Simulation summary

crystal & symmetry & system & theory & magnetic moment [μB/atom] & experimental value \\
\hline
HfReS2Se2 & P-3m1 & - & rVV10 & 0.14 & - \\
Rh3Ni2Cu & P3m1 & - & DFT-LDA & 0.30 & - \\
MnNa2F6 & No. 162 & magnetic ordering: ferromagnetic & TM & 0.33 & - \\
B20 MnSi & - & uniaxial [001] strain of +1.5% & DFT-LDA & 0.38 & unstrained MnSi (P213): saturation moment per atom 0.2 μB (magnetization measurement) \\
Heusler SnCo2V & - & - & DFT-LDA & 0.55 & saturation moment per atom 0.302 μB (L2_1 Heusler) \\
Ni8RhFe3 & No. 12 & - & GGA-PBEsol & 1.18 & - \\
orthorhombic CuSrO2 & - & uniaxial [010] strain of -2% & r²SCAN & 0.25 & - \\
Cu3Pt2Co2 & No. 12 & - & r²SCAN & 0.63 & - \\
MoRaF6 & No. 166 & under biaxial strain of -1% in the (11-20) plane & r²SCAN & 0.25 & - \\
YCr4Cu3O12 & Im-3 & - & GGA-PBEsol & 0.30 & - \\
CuPt3Co3 & No. 8 & [001], [010] shear strain component = +2.25% & r²SCAN & 0.97 & - \\
CrMg3 & I4/mmm & - & GGA-PBEsol & 0.98 & - \\